Calculated properties

the reaction TaH3Cp2(g) + 2 SiCl4(g) + 25/6 H2(g) → TaSi2(s) + 10/3 CH3CCH(g) + 8 HCl(g) was studied in optB88-vdW//rev-vdW-DF2 (remark: this method missed its lab check, putting depositions too far uphill), where its electronic energy change of the reaction, ΔE equals 10.20 eV, its reaction free energy at 200 °C with each gas at 1 bar equals 6.49 eV, its reaction free energy at 300 °C with each gas at 1 bar equals 5.72 eV and its reaction free energy at 400 °C with each gas at 1 bar equals 4.95 eV.
Within LDA on r2SCAN+rVV10 geometries, the Mg_Ti–V_O defect complex at the 180° (100) domain wall in tetragonal BaTiO3 (with the a and b lattice parameters set to those of SrTiO3, net charge 0, defect at (0.5, 0.5, 0.5) and (0.5, 0.5, 0) in non-polar parent-cell coordinates, 65 Å² wall area per defect) (remark: not checked against measurements; the defect partly reverses its neighbours) is found to have a binding energy of the defect to the domain wall, positive for attraction of 0.023 eV and an unsigned energy difference of the defect between the two domains of 0.045 eV.
Within DFT-HSE06, Pd on Ti's site in tetragonal SrTiO3 in I4/mcm (charge -1, spin 1/2, about C1 symmetry, nucleus: O with 1 Ti at 1.88 Å, 1 Pd at 2.01 Å and 4 Sr at 2.67 to 2.86 Å, 2.01 Å from the atom with the most spin) (remark: some of the distortion may be the host's own) is found to have a smallest-magnitude principal value of the ¹⁷O hyperfine tensor of -17.9 MHz, an oxygen-17 hyperfine interaction tensor eigenvalue with the middle absolute value of -18.0 MHz, an oxygen-17 hyperfine interaction tensor eigenvalue farthest from zero of -28.2 MHz and an A_iso^core(¹⁷O) of 2.20 MHz.
Si on Hf's site next to Zr on Hf's site in HfO2 in Pca21 (charge -1, C1 symmetry, local vibrational mode: the only one, mainly a stretch of O-Si) was studied in PBEsol at r2SCAN's lattice (remark: its lab check passed, but had no case like this; may lie within the host's longitudinal optical band), where its harmonic vibrational frequency equals 774 cm^-1.
Within HSE06 on r2SCAN geometries, the recoil ejection of F from the surface of (100) germanium substrate, originally bare with buckled dimers in a p(2×2) pattern, that has taken up 4.7 × 10¹⁴ HF/cm² (outermost F atom with 1 F-Ge bond to the surface, recoil along the outward surface normal, 1.28 nm² cell, 0 K) (remark: the same calculation in r2SCAN missed its lab check on differences between elements' cohesive energies) is found to have an energy cost of removing a neutral fluorine atom with all atomic positions fixed of 5.01 eV.
One H2O molecule in amorphous MgSiO3 (at one cell's lowest site, centred 2.4 Å from the nearest atom of the undisturbed glass, closest contact H to O 1.79 Å, at rest) was studied in r2SCAN+rVV10 (remark: a learned potential made the glass; for the intact gas, which may also react with the glass), where its ω_harm of the guest (7th highest mode, fixed host) equals 370 cm^-1, its ω_harm of the guest (8th highest mode, fixed host) equals 250 cm^-1 and its ω_harm of the guest (9th highest mode, fixed host) equals 220 cm^-1.
Within r2SCAN on r2SCAN+rVV10 geometries, a surface Ti atom (bonded to H and 8 Si, and to Si of the adsorbate; 0.1 Å above the adsorbate-free surface's top heavy atom) beside intact adsorbed SiH3(NiPr2) on pristine (001) facet of C54-type TiSi2 (adsorbate coverage of 0.64 per nm²) (remark: the thin slab distorts; the surface is metastable, as it has a lower form; a bond of the surface opens) is found to have an initial-state Bader charge of Ti (no core hole) of 1.30 e and a QTAIM charge of Ti in the presence of the core hole, including the hole's charge of 0.90 e.
Within DFT-PBEsol, anatase-type TiO2 with 2 substitutional W and 1 vacancy, all on the Ti sublattice, per 16-formula-unit cell (most stable ordering identified (C2), optimized at zero stress, undistorted anatase axes labeled so that a ≤ b, single-domain state at 0 K and fixed strain) (remark: the same calculation in r2SCAN+rVV10 missed its lab check) is found to have a min. principal dielectric constant (static) of 24.4, an intermediate principal value of the static permittivity tensor of 61.9 and a static dielectric constant κ along the highest-permittivity principal axis of 66.2.
Within TASK on r2SCAN+rVV10 geometries, a wurtzite Al0.67Sc0.33N(0001) film sandwiched between Ti-terminated TiN(111) electrodes under short-circuit conditions (8 cation planes thick, ordered alloy with zigzag chains of the rarer cation, rock-salt TiN strained to fit the film, single domain, with Si in place of all the outermost cations at its top interface, polarized away from the top interface) (remark: the same calculation in HSE06 missed its lab check; the electrode is strained by up to 5.6%; an interface reacted; carriers spilled into the film in r2SCAN+rVV10, so barriers and fields reflect a pinned band edge, not the interface) is found to have an electron injection barrier at the electrode from which the polarization points away of -0.32 eV, an electron barrier height for polarization directed toward the interface of 2.22 eV, a Φ_p (P pointing away from the interface) of 4.49 eV and a p-type Schottky barrier with polarisation pointing towards the interface of 1.95 eV.
Within RPBE//r2SCAN+rVV10, the reaction N-SiH2I* + NH2 → N-SiH2(NH2)* + I (ligand's substitution by a radical; following N-H* + SiH2I2 → N-SiH2I* + HI; the grafted Si is bonded to one NH of the surface) on β-Si3N4(0001) surface with 6.0 NH2/nm² and 6.0 NH/nm² (simulation cell of area 1.50 nm²) (remark: not checked against measurements; the products apart lie too high, without the free I atom's spin-orbit coupling) is found to have a ΔE from infinitely separated reactants to infinitely separated products of -0.94 eV and an energy change on desorption of the product molecule (adsorbed → gas) of 0.17 eV.
Within r2SCAN+rVV10, the band of the O-H stretch of weakly hydrogen-bonded OH bonded to two Al (the lower in wavenumber of 2 such; one mode per cell) at the reacting site before the step O-H* + O-SiMe2(NMe2)* → (O)2SiMe2* + HNMe2 (earlier: SiMe2(NMe2)2 binds at O-H and loses NMe2 as HNMe2) on hydroxyl-terminated α-Al2O3(0001) (15.3 μ-OH/nm²) (simulation cell of 1.4 nm²) (remark: not checked against measurements) is found to have an infrared band strength per cell for out-of-plane polarisation of 27 km/mol.
An ordered monolayer of the thiol C11H24S (R-SH → RS* + H*, R = undecyl, H* on a surface anion) on unmodified AlN (10-10) surface was studied in optB88-vdW on rev-vdW-DF2 geometries (remark: this kind of calculation missed its lab check), where its most favourable monolayer density in terms of energy per molecule (of 2.59, 3.24 and 4.32) equals 3.24 molecules/nm².
Within DFT-r2SCAN, a Zn atom (with a share of the trapped electrons; neighbours O at 1.93, 1.94 and 2.04 Å; nearest metal Zn at 2.83 Å; 1.55 Å from the defect) at an O vacancy (charge 0; the missing O was bonded to 3 In and 1 Zn; nearest metals Zn at 1.5 Å, In at 2.1 Å, In at 2.1 Å, In at 2.6 Å and In at 3.5 Å) in amorphous In-Ga-Zn oxide (In:Ga:Zn = 2:1:1) (remark: such values missed their lab check; a learned potential made the glass; it may ionize in a larger cell) is found to have a ⁶⁷Zn quadrupole coupling constant (C_Q) of -17.1 MHz and an EFG asymmetry parameter η of 0.71.
Within RPBE + harmonic transition-state theory on rescaled r2SCAN geometries and vibrations, oxygen interstitial migration in AlNTi2 in P63/mmc (highest-D direction, (001) in-plane, exposed to H2O and H2 each at 1 bar, Henrian behavior and no compound precipitation assumed) (remark: not checked against measurements; one saddle of the network is mostly a move of host atoms, with an assumed prefactor; beyond the dilute limit, so only a formal value) is found to have a base-10 logarithm of the permeability in atoms per meter per second at 100 °C of 11.5, a base-10 logarithm of the permeability in atoms per meter per second at 400 °C of 15.4 and a base-10 logarithm of the permeability in atoms per meter per second at 800 °C of 17.5.
AlCl3 adsorbed on Al/Ni-terminated NiAl(110) precovered with 3.2 CH2CHCH2 per nm² (0.94 nm² cell) was studied in optB88-vdW//rev-vdW-DF2 (remark: the same calculation in rev-vdW-DF2 missed its lab check on clean surfaces), where its ΔE_ads (negative for stable adsorption) equals -1.89 eV and its adsorption energy difference from the bare surface (positive if weaker) equals -0.16 eV.
Within DFT-r2SCAN, a substitutional calcium impurity at the vanadium site (Ca_V) in NV in P-6m2 (remark: not checked against measurements; a structure wasn't relaxed in its final electronic state) is found to have a dissolution energy of Ca with elemental bulk Ca and V as reference states of 4.76 eV.
An O atom (bonded to 3 Al at 1.82 to 1.85 Å; 1.5 Å from the defect's centre; 3.7 Å into the amorphous Al2O3 from the interface at the Ga face (0001) of Al0.25Ga0.75N) at an O vacancy (charge +2; 2.7 Å into the amorphous Al2O3 from the interface at the Ga face (0001) of Al0.25Ga0.75N) in a stack of Al2O3-on-Al0.25Ga0.75N heterostructure with (0001) substrate orientation was studied in PBEsol ΔSCF on HSE06 geometries (remark: atoms' shifts narrowly missed their lab check; one small model of the interface; the glass has partly ordered), where its E_B − ⟨E_B⟩ for O 1s (average taken inside the amorphous Al2O3 without the defect) equals 1.25 eV, its O 1s initial-state shift with respect to the average binding energy in the interior of the amorphous Al2O3 without the defect equals 1.26 eV and its core-hole relaxation contribution to the O 1s chemical shift vs. the defect-free a-Al2O3 interior average equals -0.01 eV.
Within HSE06 on r2SCAN geometries, AlSb (F-43m) at a substitutional Mg doping level of 5.4×10²⁰ cm⁻³ (Al-site dopant fraction x = 3.12%) (periodically repeated neutral impurity, at the pure host's r2SCAN+rVV10 lattice constants, SOC not included) (remark: this method missed its lab check) is found to have a theoretical E_g(doped) − E_g(undoped), taken between host-like band edges of -0.040 eV.
Within RPBE//rev-vdW-DF2, Al(EtCp)Cl adsorbed on Al/Ru-terminated RuAl(110) (remark: the same calculation in rev-vdW-DF2 missed its lab check; an adsorbate's ring lies on the surface, and has nearly left its metal; some starts fell apart, so it may be short-lived) is found to have an E_f (vs. Al(s), CH4(g), HCl(g), H2(g)) of 5.82 eV.
The vacancy-beryllium pair (VGa–BeGa) in alpha-GaN (total magnetic moment 2 μB for q = -2 and 1 μB for q = -3) was studied in HISS (remark: the pair isn't bound at some charges), where its mass-weighted atomic displacement between the relaxed -2 and -3 charge states equals 1.72 amu^½ Å and its largest shift in atomic position between the relaxed -2 and -3 charge states equals 0.11 Å.
Within HSE06 band edges on the r2SCAN+rVV10 line-up, a NiAl(001)/KNbO3(001)/NiAl(001) capacitor (P4mm film, Ni-terminated electrodes) under short-circuit boundary conditions (16 cation planes thick, ending in NbO2 below and KO above, CsCl-type NiAl strained to fit the film, abrupt single-domain model, polarized toward the top interface) (remark: this method missed its lab check; sensitive to the k-mesh; carriers spilled into the film in r2SCAN+rVV10, so barriers and fields reflect a pinned band edge, not the interface) is found to have an electron injection barrier at the electrode from which the polarization points away of 0.14 eV, an electron barrier height for polarization directed toward the interface of 0.00 eV, a Φ_p (P pointing away from the interface) of 2.77 eV and a p-type Schottky barrier with polarisation pointing towards the interface of 2.91 eV.
The substitutional-interstitial Co-O pair (Co on the Al site) in Al in Fm-3m (separated by 4.41 Å, 1 host atom adjacent to both, 4 Al around O, 108-site supercell) was studied in RPBE on rescaled r2SCAN geometries (remark: not checked against measurements; too high if the lone guest has a lower state with a moment; may not be converged with the k-mesh), where its E_b (positive if bound) equals -0.002 eV.
Within PBEsol + a Boltzmann size-effect model, C14 Os2Y in P63/mmc (single-crystalline, (10-11) top surface, in-plane current with I ⟂ [-12-10], specularity parameter p = 0 at all surfaces) (remark: not checked against measurements; its bulk resistivity comes from a calculation that missed its lab check; the phonons aren't converged; the lattice has imaginary phonons at 295 K in one or more functionals; the mean free path is too short for Boltzmann transport to be reliable) is found to have a film resistivity ρ at t = 5 nm, T = 295 K of 65.0 μΩ-cm, a film resistivity ρ at t = 10 nm, T = 295 K of 60.2 μΩ-cm and a film resistivity ρ at t = 20 nm, T = 295 K of 58.0 μΩ-cm.
O_i near Al2O3/As-terminated In0.5Ga0.5As(001) (3.1 Å into the In0.5Ga0.5As from interface 1, the upper As-terminated (001) face of In0.5Ga0.5As against Al2O3, bonded to 1 As + 1 Ga at charge 0, bonded to 1 Al + 1 Ga at charge -2) was studied in DFT-HSE06 (remark: one site in one model; its depth differs with its charge), where its total spin magnetization in charge state -2 equals 0.00 μB, its shortest bond length of the O atom, to Al, charge state -2 equals 1.728 Å and its Q(O) from IAO analysis, charge state -2 equals -0.93 e.
The band of the antisymmetric deformation of CH3 bonded to Si (6 modes per cell) at the reacting site after the step O-H* + SiMe3(NMe2) → O-SiMe3* + HNMe2 on (101) surface of α-cristobalite SiO2 with 4.9 Q³ silanols/nm² (simulation cell of 1.6 nm²) was studied in r2SCAN+rVV10 (remark: not checked against measurements; the product may have lower forms), where its infrared band strength per cell for out-of-plane polarisation equals 8.4 km/mol.
aqueous [Pb(C6H4O2)2]²⁻ (distorted seesaw, singlet, ligand bound by 4 phenolic O; ligand, in any protonation state: catecholate) was studied in B3LYP-D4/C-PCM with no outer waters, where its shortest bond length from Pb to the ligand's phenolic O equals 2.331 Å and its longest bond length from Pb to the ligand's phenolic O equals 2.435 Å.
GaAlAs2 (space group P-4m2) with 12.5% of the Al atoms replaced by Zn (1.4×10²¹ cm⁻³) (neutral dopants arranged periodically in an ordered alloy, fixed undoped r2SCAN cell, without spin-orbit interaction) was studied in TASK on r2SCAN geometries (remark: the same calculation in HSE06 missed its lab check), where its m_opt (pristine host, rigid-band model, equal hole density) equals 0.503 m₀ and its unscreened free-carrier plasma energy from rigid emptying of the undoped host's valence bands to the same hole concentration equals 1.94 eV.
Within PBEsol on r2SCAN geometries, Au in solid solution in CTa2 in P-3m1 (chemical-potential range limited by precipitation of the pure elements or by vacancies forming spontaneously, without other compounds as competing phases) (remark: not checked against measurements) is found to have a Q_int (equilibrium, Ta-rich, from the most stable site) of 6.68 eV and a Q_int (equilibrium, C-rich, from the most stable site) of 7.68 eV.
The band of the antisymmetric Ru-O stretch of O bonded to Hf and three Ru (2 modes per cell) at the reacting site after the step Hf(NMe2)4 → Hf(NMe2)3* + NMe2* on Ru(0001) + 1/4 ML O (hcp hollows, 2×2) (simulation cell of 1.0 nm²) was studied in r2SCAN+rVV10 (remark: the product may have lower forms), where its ⟨d⟩ of the stretching bonds equals 2.099 Å, its bond-projected interatomic force constant in Cartesian coordinates equals 5.5 eV/Å² and its participation of the named motion in the band equals 45 %.
the reaction CH3CH2I* → C2H5* + I* on Cu(111) was studied in harmonic transition-state theory on RPBE//rev-vdW-DF2 (remark: a structure isn't fully relaxed; the reactant is unbound in this method, so this means little), where its lg(k_fwd/s⁻¹) at 200 °C equals 9.5, its lg(k_fwd/s⁻¹) at 300 °C equals 10.2 and its lg(k_fwd/s⁻¹) at 400 °C equals 10.8.
oxygen-vacancy–nitrogen complex near the interface of an amorphous Al2O3 film on amorphous InGaZn4O7 (2.2 angstroms inside the InGaZn4O7 (amorphous) from interface 1) was studied in TASK (remark: one site in one model; one charge is only metastable; the glass itself may hold the carrier; the defect moves or rebonds away from this site; includes a wider rearrangement of the stack; the same calculation in HSE06 missed its lab check), where its (+4/+3) charge transition level above the a-InGaZn4O7 VBM equals -0.28 eV.
gaseous TiPh(OMe)3 (name: trimethoxo(phenyl)titanium) was studied in G0W0@ωB97X-D3(BJ)//ωB97X-D3(BJ) (remark: not checked against measurements), where its E_B of occupied level 7 (numbered from the HOMO, degenerate levels grouped) equals 12.1 eV, its E_B of occupied level 8 (numbered from the HOMO, degenerate levels grouped) equals 13.0 eV, its E_B of occupied level 9 (numbered from the HOMO, degenerate levels grouped) equals 14.0 eV, its E_B of occupied level 10 (numbered from the HOMO, degenerate levels grouped) equals 14.4 eV, its E_B of occupied level 11 (numbered from the HOMO, degenerate levels grouped) equals 15.0 eV and its E_B of occupied level 12 (numbered from the HOMO, degenerate levels grouped) equals 15.2 eV.